Calculated properties

Within r2SCAN and r2SCAN+rVV10, BaCaMgBi2 (#36) (remark: signs depend on the cell's orientation) is found to have an ions' part of the Pockels coefficient (r33) of 2.27 pm/V, an ions' part of the Pockels coefficient (r51) of 0.02 pm/V, an ions' part of the Pockels coefficient (r42) of -0.09 pm/V, an ions' part of the Pockels coefficient (r13) of -0.31 pm/V and an ions' part of the Pockels coefficient (r23) of -0.06 pm/V.
Within r2SCAN+rVV10, K2B2Se7 (#15) is found to have a vibrational free energy (50 K) of 40 meV/atom, a vibrational free energy (100 K) of 35 meV/atom, a vibrational free energy (200 K) of 14 meV/atom, a vibrational free energy (298 K) of -16 meV/atom, a vibrational free energy (600 K) of -151 meV/atom and a vibrational free energy (1000 K) of -387 meV/atom.
Within DFT-r2SCAN, sigma-phase Ta2Al is found to have a highest phonon frequency of 401 cm-1, a mean phonon frequency of 190 cm-1, a Debye temperature of the mean phonon frequency of 365 K, a widest phonon gap of 20 cm-1, a zero point energy of 35.3 meV/atom and an isochoric specific heat at 298 K of 0.177 J/(g K).
Within DFT-r2SCAN, Na3Ca3InP4 (#186) (remark: without LO-TO splitting) is found to have a top optical phonon of 334 cm⁻¹.
Zr2ON2 (#139) (temperature: 300 K) was studied in DFT-r2SCAN, where its lattice thermal conductivity within one 100 nm grain (a) equals 12 W/(m K), its lattice thermal conductivity within one 100 nm grain (b) equals 12 W/(m K) and its lattice thermal conductivity within one 100 nm grain (c) equals 9.6 W/(m K).
Within DFT-r2SCAN, cubic antiperovskite Ca3BiN is found to have a mean on site force constant (Ca) of 86 N/m, a mean on site force constant (Bi) of 70 N/m and a mean on site force constant (N) of 111 N/m.
Within DFT-r2SCAN, strontium aluminosilicate (#165) is found to have a strongest infrared line of 909 cm-1, a strongest infrared line's intensity of 3210 km/mol, a total infrared intensity of 8549 km/mol and a highest polar longitudinal frequency of 1270 cm-1.
Within r2SCAN and r2SCAN+rVV10, Ba4TiSb4 (P42/nmc) is found to have an electronic permittivity of 9.09, an ionic permittivity of 7.70, a refractive index of 3.01, a birefringence of 0.100, a reflectance below the gap of 0.252 and an electronic polarisability of 63.0 Å³ per formula unit.